With DFT (r2SCAN), we obtain for an O atom (bonded to 1 In, 1 Ga and 2 Zn; 3.42 Å from the defect) at interstitial H (charge +1; as a hydroxyl; nearest metals Zn at 2.6 Å, Zn at 2.6 Å, Zn at 2.7 Å, In at 2.9 Å and Ga at 3.1 Å) in amorphous InGaZnO<sub>4</sub> cooled from the melt at 270 K/ps (remark: such values missed their lab check; a learned potential made the glass) a quadrupole coupling C_Q of ¹⁷O of -3.35 MHz and a field-gradient asymmetry η of 0.88.